1. In2LiSbTe2 (I-4m2), -1.5% biaxial strain in the (110) plane: PBEsol+D3(BJ) calculated bandgap 0.41 eV
2. lithium niobate-type ZnGeO3, +2% uniaxial strain along [11-20]: PBEsol calculated bandgap 1.57 eV
3. Ta4N2PAs (P-6m2): PBEsol min. optical phonon freq. at Γ (imag. as negative) 72.72 cm^-1
4. Be (P63/mmc), +3.6% shear strain between [0001] and [11-20]: HSE06 calculated bandgap 0.00 eV; vs lab value: unstrained Be (P63/mmc): band gap = 0 eV (a metal, no gap)
5. ScLu3N2O3 (Cm): PBEsol effective mass of electrons 0.85 m0
6. Zr4N3O (Cmmm): TM volume 12.1 A^3/atom
7. AuAgPt2Zr8 (I4/mmm), -1.6% biaxial strain in the (100) plane: HSE06 N(E) within ~0.4 eV of EF 0.456 states/eV per atom, elastic strain energy 6.315 meV per atom, avg. in-plane stress (+ = tension) -3.076 GPa
8. Ruddlesden-Popper Fe2Sr3O6, +4.5% shear strain between [001] and [110]: optB86b-vdW (remark: not the ground state) N(E) within ~0.4 eV of EF 0.446 states/eV per atom, degree of spin polarisation around EF -68.18 %, largest atomic spin magnetic moment 3.392 μ_B